Calculated properties

Crystal, Case, Theory, Remark, Result
"dissociation of H from adsorbed BHOC(CF3)(CHC(CF3)(O)), leaving BOC(CF3)(CHC(CF3)(O))* with H* also adsorbed, at Rh(100)", -, RPBE//rev-vdW-DF2, not checked against measurements, reaction energy (each species adsorbed separately) -0.80 eV
amorphous GeSe, "reaction Ge-Se + HF → Ge-F + H-Se of one molecule with one Ge-Se bond, at one 2.4 Å bond picked for a low product, with the attacked Ge bonded to 4 Se, and the leaving Se to 2 Ge at an angle of 94° to the bond", PBE0-D3(BJ) on r²SCAN+rVV10 geometries, the same calculation in r2SCAN+rVV10 missed its lab check on reaction energies; a learned potential made the glass, "reaction energy (from the free gas and the empty glass, negative if favourable) -0.08 eV"
bare Ge(111)-(2×2) surface with adatoms, "reaction PH2C(CH3)3(g) → PH2* + C(CH3)3* (dissociative adsorption; PH2 goes to the Ge rest atom and C(CH3)3 to the Ge adatom) at an adatom and the nearest rest atom (bare Ge and bare Ge), 1.66 nm² cell", rev-vdW-DF2//r²SCAN+rVV10, not checked against measurements; other bonds change too, reaction energy (from the separated reactants to the product) -0.87 eV
SiBr2* → SiBr* + Br* on the Si-terminated Mo5Si3(110) surface, -, r²SCAN+rVV10//rev-vdW-DF2, not checked against measurements, reaction energy (each species adsorbed separately) -0.52 eV
*HCOOH → *HCOO + *H over Ir(100), -, RPBE//rev-vdW-DF2, not checked against measurements, reaction energy (each species adsorbed separately) -0.62 eV
bromine loss from adsorbed CH3Br (CH3Br* → CH3* + Br*) on the Mo/Si-terminated (110) slab of tetragonal MoSi2, -, optB88-vdW//rev-vdW-DF2, not checked against measurements, reaction energy (each species adsorbed separately) -1.15 eV
amorphous Si3N4 with 4.3 NH2 and 4.3 NH per nm², "etch step (*N)3Si(NH2) + HCl(g) → (*N)3SiCl + NH3(g) (HCl replacing NH2), at the Si that starts bonded to N at 1.72, N at 1.75, N at 1.77 and N at 1.77 Å, whose 1.72 Å bond breaks, 1.16 nm² cell", RPBE//r²SCAN+rVV10, "not checked against measurements; its edge-sharing tetrahedra may be unusually reactive; one patch of a glass that a learned potential made; one site of one small amorphous model; the surface is metastable, as it has a lower form", "reaction energy (from the separated reactants to the separated products) -0.59 eV; reaction energy (from the separated reactants to the adsorbed products, before desorption) -0.69 eV; desorption energy of the gaseous product 0.09 eV"
Al(C2H5)2* + CuI* -> Al(C2H5)2I* + Cu* on Al/Cu-terminated η2 CuAl (001) (lattice parameters b < c < a), -, r²SCAN+rVV10//rev-vdW-DF2, this method puts whole depositions too far uphill, reaction energy (each species adsorbed separately) 0.41 eV
Ni(111) + 4.8 Br nm⁻² (terrace), "etch step *NiBr + *Br → NiBr2(g) (the Ni is an adatom, and takes Br from the terrace), 0.83 nm² cell", r²SCAN+rVV10, not checked against measurements; another form of the site takes a further ligand with no barrier; the open-shell product is less sure, reaction energy (to the separated products) 2.77 eV
the reaction Al(C2H5)2(EtCp)* → Al(C2H5)2* + (EtCp)* on Al/Ru-terminated RuAl(110), -, optB88-vdW//rev-vdW-DF2, "this method puts whole depositions too far uphill; an adsorbate's ring lies on the surface, and has nearly left its metal", reaction energy (each species adsorbed separately) -0.29 eV
AlHCl* dissociation to AlH* + Cl* on the (110) face of Al-terminated D0₂₃ (ZrAl3-type) ZrAl3, -, r²SCAN+rVV10//rev-vdW-DF2, this method puts whole depositions too far uphill, reaction energy (each species adsorbed separately) -0.06 eV
hydrogenated amorphous silicon carbonitride (SiCN:H) with 21% H (modelled as Si46N32C26H28), "reaction Si-N + H2 → Si-H + H-N of one molecule with one Si-N bond, at one 1.94 Å bond picked for a low transition state, with the attacked Si bonded to 2 N and 2 C, and the leaving N to 3 Si at angles of 103° and 144° to the bond", r²SCAN+rVV10, this method missed its lab check on reaction energies; the glass is a bond-switching model; this glass's gap and easiest reactions may be those of defects, "reaction energy (from the free gas and the empty glass, negative if favourable) -0.62 eV"